First-principles data

According to PBE, PbSi4Ge5 [I-4m2] (remark: without LO-TO splitting) has a highest Γ-point phonon frequency of 378 1/cm.
According to rSCAN, MnTiPSb [#156] (at 2 GPa) has an electronic DOS in a window of about ±0.2 eV centered on the Fermi energy of 0.440 states/eV per atom, an average Fermi velocity of 3.549 10⁵ m/s, a spin polarization near E_F of -1.33 % and a largest local magnetic moment (spin contribution) of 3.032 μB.
According to PET-OMat-S (machine-learned potential), AuCu₄In₃ [#187] has a V/N of 18 Å³ per atom.
As measured, HfO2 (phase not stated) has a static permittivity of 25 (bulk value). At the PBEsol level, tetragonal HfO₂ (remark: doubtful) shows a static dielectric constant κ of 61.